{"formula": "amorphous oxide with a metal composition of In:Ga:Zn = 1:1:4", "case": "Zn atom (bonded to 4 O; 3.84 Å from the defect) at interstitial H (charge -1; as a hydroxyl; nearest metals Zn at 2.4 Å, Zn at 2.5 Å, Ga at 2.5 Å, Ga at 2.8 Å and In at 3.2 Å)", "xc": "DFT-r2SCAN", "remark": "not checked against measurements; a learned potential made the glass; it may ionize in a larger cell; metals trap two of the electrons, and in HSE06 such forms are almost never as stable as charge +1; includes a lasting rearrangement of the glass; without the cell's charged background, about 0.2 eV higher per unit of positive charge; with the core hole its sign may differ", "initial-state Zn 1s binding-energy shift (relative to its element's mean in the defect-free film) [eV]": 0.01, "initial-state Zn 1s binding-energy shift (relative to the same atom without the defect) [eV]": 0.06}
{"formula": "free-standing (001) slab of monoclinic (P21/c) ZrO2 with 6 cation layers", "case": "ε∥ = +1.5% (biaxial), no surface passivation", "xc": "HSE06 on r2SCAN+rVV10 geometries", "remark": "not checked against measurements", "surface energy (mean of both faces, relative to the equally strained crystal) [J/m²]": 1.50, "energy relative to the bulk monoclinic (P21/c) phase without strain [meV per cation]": 457.7, "energy of the equally strained crystal that it was cut from relative to the bulk monoclinic (P21/c) phase without strain [meV per cation]": 25.3, "magnitude of the difference between its faces' vacuum levels [eV]": 0.00}
{"formula": "bare Ti(0001)", "xc": "r2SCAN+rVV10", "remark": "the slab's magnetism is unchecked; the slab's magnetism is probably much exaggerated", "work function [eV]": 4.06}
{"formula": "restructured model of amorphous Si3N4 containing NH2 and NH", "case": "one impact of a neutral 5 eV H atom, incident along the normal, on a line that passes 1.12 Å from N 4.2 Å below the top and 0.41 Å from Si 5.2 Å below the top, slab at 0 K, at the moment of the greatest force on the projectile", "xc": "PBEsol on r2SCAN geometries", "remark": "not checked against measurements; one trajectory, not a mean; a learned potential made the glass", "potential energy (relative to the slab at rest and the projectile far away) [eV]": 3.55}
{"formula": "amorphous oxide with a metal composition of In:Ga:Zn = 4:2:3", "case": "In atom (with a share of the trapped electrons; neighbours O at 2.11, 2.12, 2.17 and 2.20 Å; nearest metal Zn at 2.60 Å; 2.17 Å from the defect) at an O vacancy holding one H (charge -1; as H on metal; the missing O was bonded to 1 In, 1 Ga and 2 Zn; nearest metals Zn at 1.6 Å, In at 2.0 Å, In at 2.2 Å, Zn at 2.3 Å and Ga at 3.0 Å)", "xc": "DFT-r2SCAN", "remark": "not checked against measurements; a learned potential made the glass; it may ionize in a larger cell; metals trap two of the electrons, and in HSE06 such forms are almost never as stable as charge +1; without the cell's charged background, about 0.2 eV higher per unit of positive charge; with the core hole its sign may differ", "initial-state In 1s binding-energy shift (relative to its element's mean in the defect-free film) [eV]": 0.47, "initial-state In 1s binding-energy shift (relative to the same atom without the defect) [eV]": 0.35}
{"formula": "bare W(110)", "case": "full inhibitor layer of HCOOH (bound by HCOOH → CHO2* + ½ H2), 1.48 nm² cell, 7.4 molecules per nm²", "xc": "r2SCAN+rVV10", "remark": "the full layer is bonded otherwise than a lone molecule", "mean length of the O-W bonds to the surface [Å]": 2.08, "mean Bader charge of a molecule's largest adsorbed fragment [e]": -0.69, "change in the cell's dipole moment from the uninhibited surface (positive if its positive end points outward) [e Å]": 1.06}
{"formula": "gas-phase reaction e + Al(SiCl3)Cl2 → SiCl3⁺ + AlCl2 + 2e", "xc": "B2GP-PLYP-D3(BJ)//ωB97X-D3(BJ)", "remark": "not checked against measurements", "thermochemical threshold energy at 0 K [eV]": 10.82}
{"formula": "formation of the ZrClBr2⁺/Cl⁻ ion pair in electron collisions with free ZrCl2Br2 molecules", "xc": "B2GP-PLYP-D3(BJ)//ωB97X-D3(BJ)", "remark": "not checked against measurements", "thermochemical threshold energy at 0 K [eV]": 9.10}